Simulation summary

r2SCAN+U gives orthorhombic Ca₂FeAlO₅ (space group Ima2, orthorhombic) a volume of 12 Å³/atom.